Computed values

PBE+D3 predicts that 3C-SiC in F-43m, no. 216 (remark: doubtful: it includes the strain energy of another functional's geometry) has an energy relative to the Cm structure of -858.2 meV/atom.